Calculations on gaseous Mo(PMe3)2 (name: bis(trimethylphosphine)molybdenum) with G0W0@ωB97X-D3(BJ)//ωB97X-D3(BJ) (remark: not checked against measurements) yield a binding energy of occupied level 7 counted down from the HOMO, degenerate levels counted once of 10.0 eV, a binding energy of occupied level 8 counted down from the HOMO, degenerate levels counted once of 10.5 eV, a binding energy of occupied level 9 counted down from the HOMO, degenerate levels counted once of 11.9 eV, a binding energy of occupied level 10 counted down from the HOMO, degenerate levels counted once of 13.7 eV, a binding energy of occupied level 11 counted down from the HOMO, degenerate levels counted once of 14.2 eV and a binding energy of occupied level 12 counted down from the HOMO, degenerate levels counted once of 14.9 eV. With HSE, we obtain for H_i defect in amorphous In-Ga oxide, cation ratio In:Ga = 1:2 (180-atom supercell, sample 7, E_F at the CBM, referenced to ½H₂) (remark: a learned potential made the glass; not checked against measurements) a lowest defect formation energy over all sites, charge state +1 of -0.92 eV. With GGA-PBEsol, we obtain for the band of the Si-N stretch of NH2 bonded to Hf and Si (mixed with the Si-N stretch of NH bonded to Hf and Si; symmetric Si-N stretch of N bonded to Hf and two Si; the higher in wavenumber of 2 such; 2 modes per cell) at the reacting site after the step N-H* + N-HfCl3* → (N)2HfCl2* + HCl (earlier: HfCl4 binds at N-H and loses Cl as HCl) on (0001)-oriented β-Si₃N₄ with 6.0 NH₂ and 6.0 NH surface species per nm² (1.5 nm² per periodic cell) (remark: not checked against measurements; another conformer than in r2SCAN+rVV10; the product may have lower forms; rough, from few k-points) a per-cell infrared absorption intensity summed over x and y in the surface plane of 660 km/mol. Calculations on a Sc–As defect pair (ScSi–AsSi) in 4H-carborundum (minimum-energy configuration at every charge state) with r²SCAN (remark: not checked against measurements) yield a transition level ε(+/0) measured from the VBM of 0.00 eV, a pressure coefficient of the energy separation from the VBM up to the (+1/0) level of 3 meV/GPa and a pressure dependence of the (+1/0) level depth below E_C, d(E_C − E_T)/dP of -1 meV/GPa. Calculations on the IrAl₃ (0001) surface (P6₃/mmc, No. 194) (Na3As-type structure, 15.5 Å slab, relaxed in the 1×1 cell, cut between atomic planes 1.24 Å apart, with Al outermost on both sides, for the Ir atom 1.29 Å below the outermost atom) with r²SCAN (remark: r2SCAN probably overstates the clean faces' magnetism; may depend on the slab's thickness) yield an outward relaxation relative to the bulk-terminated position of -0.05 angstrom, a lateral displacement relative to the bulk-terminated position of 0.00 angstrom, a Bader charge of -5.04 e, a shortest Ir-Al interatomic distance of 2.476 angstrom and an atomic magnetic moment of 0.15 Bohr magnetons. With r2SCAN molecular dynamics, we obtain for one impact of a neutral 50 eV Ar atom on fluorinated (-111) surface of monoclinic HfO₂ with 18.3 fluorine atoms per square nanometer (incident along the normal, aimed at a point 0.1 Å from the middle of the widest gap between the top atoms, on a line that passes 1.73 Å from F 1.0 Å above the top and 1.85 Å from F 0.3 Å above the top, slab at 0 K) (remark: not checked against measurements; the total energy wasn't well conserved; one trajectory, not a mean) a reflected Ar kinetic energy of 14.20 eV and an E_f/E_i of the scattered Ar of 28.4 %. With r²SCAN, we obtain for dissolved Sb in Cu (Fm-3m) (remark: this method missed its lab check on differences between solutes) an activation energy for vacancy-mediated diffusion at equilibrium, referenced to the most stable site of 1.62 eV. Calculations on an O atom (bonded to 1 In and 2 Zn; 3.57 Å from the defect) at an O vacancy (charge 0; the missing O was bonded to 2 In and 2 Zn; nearest metals In at 1.8 Å, Zn at 1.8 Å, Zn at 2.5 Å, In at 2.7 Å and Zn at 3.1 Å) in amorphous In-Zn-O with In:Zn = 1:2 with HSE06 on r2SCAN geometries (remark: such values missed their lab check; a learned potential made the glass) yield an electric quadrupole coupling constant C_Q of the O-17 nucleus of 3.23 MHz. Calculations on Hf₀.₅Zr₀.₅O₂:Zn (Pca2₁, 3.12% cation-site substitution, 1.56% of O sites vacant for charge balance) (film orientation (111), biaxial strain 0%, one Zr₁₆Hf₁₅ZnO₆₃ SQS, switching path: uniform, via Pbcm, oxygen through the cation planes) with LDA (remark: not checked against measurements) yield a transition-state energy for polarization switching, relative to the initial polar state of 144.7 meV per formula unit, an energy of the polarization-reversed state with respect to the starting state, for a fixed dopant arrangement of 0.6 meV per formula unit and a P_s = ΔP/2 along the c axis of 66.3 μC/cm2. With DD-PBE0 on HSE06 geometries, we obtain for Mg on Ga's site next to Zn on Ga's site in zinc-blende GaP (F-43m) (charge -1, spin 1/2, about Cs symmetry, nucleus: P with 3 Ga at 2.34 to 2.36 Å and 1 Zn at 2.40 Å, 3.68 Å from the atom with the most spin) (remark: probably depends on the cell's size) an integrated spin magnetization in the atom's Voronoi volume of 0.121 electrons. Calculations on gaseous Mo(iPrCp)H (name: hydrido(isopropylcyclopentadienyl)molybdenum) with G0W0@ωB97X-D3(BJ)//ωB97X-D3(BJ) (remark: not checked against measurements; a ground state's spin is unsure) yield a binding energy of occupied level 7 counted down from the HOMO, degenerate levels counted once of 9.7 eV, a binding energy of occupied level 8 counted down from the HOMO, degenerate levels counted once of 9.8 eV, a binding energy of occupied level 9 counted down from the HOMO, degenerate levels counted once of 10.0 eV, a binding energy of occupied level 10 counted down from the HOMO, degenerate levels counted once of 12.1 eV, a binding energy of occupied level 11 counted down from the HOMO, degenerate levels counted once of 12.2 eV and a binding energy of occupied level 12 counted down from the HOMO, degenerate levels counted once of 12.5 eV. With RPBE on rescaled r2SCAN geometries, we obtain for an unsupported (100) film with a thickness of 0.89 nm, made of tantalum(IV) carbide (TaC) (Fm-3m, No. 225) (4 atomic layers thick, [011] transport direction, T = 300 K) (remark: not checked against measurements) a ballistic conductance normalised to width of 11.6 G₀/nm, an area-normalized ballistic conductance of 0.997 ×10¹⁵ S/m², a ballistic conductance per unit area normalised by its bulk value of 0.942 and an electrical conductivity normalized to the bulk value for the same constant relaxation time of 0.823.